[GGA-PBEsol] lithium metatitanate (Li2TiO3) [C2/c], (010)-oriented surface, slab thickness = 12.8 Å: EA = 4.51 eV
[GGA-PBE] ordered Sc0.5Ga0.5N [Pmmn], (010)-oriented surface, slab thickness = 9.0 Å: VBM depth below vacuum = 4.18 eV
[HSE06@PBE] ordered In0.5Ga0.5N, (11-20) slab, thickness t ≈ 8 Å (ordered-cell indices), Y substitution at the outermost In sites: EA = 2.12 eV
[PBEsol+D3] ordered Mg0.75Zn0.25S [R-3m], (11-20)-oriented surface, slab thickness = 7.3 Å (remark: doubtful: it includes the strain energy of another functional's geometry): surface energy = 1.22 J/m2
[LDA] beta-silicon nitride [P63/m], (0001)-oriented surface, slab thickness = 4.4 Å (remark: doubtful: it includes the strain energy of another functional's geometry): surface energy = 3.26 J/m2; vs expt.: Si3N4 (phase not stated): mean surface energy = 1.8 J/m² (clean powder)
[GGA-PBE] W2Mo2S7Se [Pm], neutral missing S atom (site 3 of 7), 24-atom supercell, elemental reference states (remark: doubtful: it includes the strain energy of another functional's geometry): E_form = 2.93 eV
[r2SCAN+D4] β-strontium disilicide, (110)-oriented surface, slab thickness = 7.8 Å (remark: doubtful: it includes the strain energy of another functional's geometry): surface energy = 0.81 J/m2
[GGA-PBE] Al4PBi2Sb [P3m1], (11-20) surface, 4.3 Å film: mean nearest-neighbour (NN) spacing = 2.561 angstrom, extent of the slab's atomic coordinates along the surface normal = 3.083 angstrom, minimum distance between any two atoms = 2.317 angstrom
[MACE-MPA-0 (machine-learned potential)] Mg2Zn2SnSiO8 [Imm2]: Hill shear modulus = 57.59 GPa, aggregate Young's modulus Y (VRH) = 153.7 GPa, frequency of the highest optical mode at Γ in the computed cell = 727.8 cm⁻¹, energy of mixing ΔE_mix (reference states: MgZnSiO4 and MgZnSnO4, both in space group Imma) = 19.78 meV per atom, Poisson's ratio (Voigt–Reuss–Hill average) = 0.335, isotropic aggregate VP = 6.879 km/s
[r2SCAN+D3(BJ)] γ-gallium(II) selenide [R3m], nanosheet, 4 ML (remark: doubtful): EA = 3.93 eV; vs expt.: GaSe (phase not stated): electron affinity = 3.35 eV
[r2SCAN+D3(BJ)] WMo2ReS8 [Pmm2]: density of states within about 0.4 eV of the Fermi energy = 0.227 states/eV per atom
[GGA-PBEsol] ordered CdS0.5Se0.5 [R3m], (11-20)-oriented surface, slab thickness = 8.4 Å: mean nearest-neighbour (NN) spacing = 2.509 angstrom, extent of the slab's atomic coordinates along the surface normal = 6.979 angstrom, minimum distance between any two atoms = 2.464 angstrom
[GGA-PBEsol] IrPtCu2Al8 [C222], Sn replacing Al (next to 11 Al, 2 Cu and 2 Ir), substitution level 1/24: density of states within about 0.4 eV of the Fermi energy = 0.395 states/eV per atom
[GGA-PBE] ZnHgSSe [P3m1], (11-20)-oriented surface, slab thickness = 8.3 Å: mean nearest-neighbour (NN) spacing = 2.398 angstrom, extent of the slab's atomic coordinates along the surface normal = 6.657 angstrom, minimum distance between any two atoms = 2.274 angstrom
[GGA-PBEsol] L12 ScIr3, (111)-oriented surface, slab thickness = 9.0 Å: surface energy = 2.34 J/m2
[GGA-PBEsol] BaAuAs [P63/mmc], Ca replacing Ba, substitution level 1/8: lattice constant a = 4.526 angstrom, c = 8.897 angstrom, mean dopant-site bond length (CN = 12) = 3.376 angstrom, lattice volume change on a per-atom basis = -2.047 %